Ba2SrCl6 in Immm was studied in DFT-HSE06, where its cell parameter a equals 5.122 Å, its lattice constant b equals 7.247 Å, its lattice parameter c equals 15.31 Å, its mass density equals 3.360 g/cm³, its ⟨d_NN⟩ equals 3.085 Å and its separation of the closest pair of atoms equals 3.052 Å. Within DFT-HSE06, YTlSSe in P6_3mc, No. 186 is found to have a cell parameter a of 4.086 Å, a lattice parameter c of 15.35 Å, a mass density of 6.050 g/cm³, a ⟨d_NN⟩ of 2.905 Å and a separation of the closest pair of atoms of 2.744 Å. A Zn atom occupying a Pt lattice site in CaF2-type platinum dialuminide (6.25% Zn) was studied in DFT-r2SCAN, where its cell parameter a equals 5.906 Å, its ⟨d⟩ from the doped site to its 8 NNs equals 2.597 Å and its volume change per atom equals 0.104 %. In substituting for Sr (5-fold site) in Sr3Sn2O7 in Cmcm (1 in 6) was studied in DFT-r2SCAN, where its cell parameter a equals 20.51 Å, its lattice constant b equals 5.792 Å, its lattice parameter c equals 5.718 Å, its ⟨d⟩ from the doped site to its 5 NNs equals 2.470 Å and its volume change per atom equals -0.291 %. Within DFT-PBEsol, UFe4Al8 in C2/m is found to have a cell parameter a of 9.920 Å, a lattice constant b of 8.601 Å and a lattice parameter c of 4.941 Å. Within DFT-r2SCAN, Ti2InN in R3m, No. 160 is found to have a cell parameter a of 3.059 Å, a lattice parameter c of 21.20 Å, a mass density of 6.513 g/cm³, a ⟨d_NN⟩ of 2.313 Å and a separation of the closest pair of atoms of 2.084 Å. When Ti2InN (P63/mmc) is measured, the density is 6.54 g/cm³ (theoretical density from lattice parameters). An Au atom occupying a Pt lattice site in VPtAl2 in P4/mmm, No. 123 (1 in 8) was studied in DFT-r2SCAN, where its cell parameter a equals 3.990 Å, its lattice parameter c equals 3.579 Å, its ⟨d⟩ from the doped site to its 12 NNs equals 2.752 Å and its volume change per atom equals 0.576 %. Ag4TiTe4 in I-42m, No. 121 was studied in DFT-r2SCAN, where its cell parameter a equals 6.454 Å and its lattice parameter c equals 12.70 Å. Within DFT-r2SCAN, a Pb atom occupying a Sn lattice site in SnSi2Ge3 in Cc, No. 9 (1 in 6) is found to have a cell parameter a of 7.021 Å, a lattice constant b of 12.19 Å, a lattice parameter c of 7.000 Å, a ⟨d⟩ from the doped site to its 4 NNs of 2.677 Å and a volume change per atom of 0.453 %. Within DFT-r2SCAN, a Si atom occupying an Al lattice site (site 1 of 3) in LaScAl4 in Pmma, No. 51 (1 in 16) is found to have a cell parameter a of 5.465 Å, a lattice constant b of 5.584 Å, a lattice parameter c of 7.861 Å, a ⟨d⟩ from the doped site to its 6 NNs of 2.718 Å and a volume change per atom of -0.883 %. Within DFT-r2SCAN, a P atom occupying an As lattice site (next to 3 Ga and 1 In) in InGaAs2 in Pmm2, No. 25 (1 in 12) is found to have a cell parameter a of 4.142 Å, a lattice constant b of 12.53 Å, a lattice parameter c of 5.845 Å, a ⟨d⟩ from the doped site to its 4 NNs of 2.455 Å and a volume change per atom of -0.939 %. MgIrZn in Imma, No. 74 was studied in DFT-r2SCAN, where its cell parameter a equals 4.907 Å, its lattice constant b equals 5.528 Å and its lattice parameter c equals 6.918 Å. Within DFT-r2SCAN, half-Heusler TiPdGe is found to have a cell parameter a of 5.917 Å. Within DFT-r2SCAN, Cd2Hg2SeTe3 in P-4m2, No. 115 is found to have a cell parameter a of 4.579 Å and a lattice parameter c of 12.85 Å. Ti3Mo5 in Im-3m, No. 229 was studied in DFT-r2SCAN, where its cell parameter a equals 6.302 Å, its mass density equals 8.271 g/cm³, its ⟨d_NN⟩ equals 2.729 Å and its average distance d_avg from Ti to the 8 nearest atoms equals 2.729 Å. Within r²SCAN+rVV10, Mo4SSeTe6 in Cm is found to have a cell parameter a of 28.34 Å, a lattice constant b of 3.463 Å and a lattice parameter c of 5.998 Å. TiAu4 in C2/m, No. 12 was studied in DFT-r2SCAN, where its cell parameter a equals 9.222 Å, its lattice constant b equals 3.984 Å and its lattice parameter c equals 6.522 Å. A Zn atom occupying a Mo lattice site in gamma-molybdenum monocarbide in P-6m2, No. 187 (1 in 18) was studied in DFT-r2SCAN, where its cell parameter a equals 2.920 Å, its lattice parameter c equals 2.807 Å, its ⟨d⟩ from the doped site to its 6 NNs equals 2.300 Å and its volume change per atom equals 0.199 %. Within DFT-r2SCAN, body-centered cubic vanadium is found to have a cell parameter a of 2.986 Å. As measured, it has a = 3.03 Å (bcc). Within DFT-HSE06, a Ti atom occupying an Y lattice site in Y3InO6 in R-3, No. 148 (1 in 12) is found to have a cell parameter a of 9.442 Å, a lattice parameter c of 10.99 Å, a ⟨d⟩ from the doped site to its 6 NNs of 2.153 Å and a volume change per atom of -1.715 %. L12 TaCo3 was studied in DFT-PBEsol, where its cell parameter a equals 3.587 Å. When TaCo3 (Pm-3m) is measured, a = 3.61 Å (α cP4). Within DFT-r2SCAN, a Sr atom occupying a Ca lattice site in Ca6Sn2NS in Fm-3m, No. 225 (1 in 18) is found to have a cell parameter a of 10.22 Å, a ⟨d⟩ from the doped site to its 2 NNs of 2.688 Å and a volume change per atom of 1.239 %. Sr2NiCuP2 in P-6m2, No. 187 was studied in DFT-r2SCAN, where its cell parameter a equals 3.990 Å, its lattice parameter c equals 8.812 Å, its mass density equals 4.913 g/cm³, its ⟨d_NN⟩ equals 2.589 Å and its separation of the closest pair of atoms equals 2.304 Å. Within r²SCAN+D3(BJ), In8Te3Se4S in P3m1, No. 156 is found to have a cell parameter a of 4.119 Å and a lattice parameter c of 34.35 Å.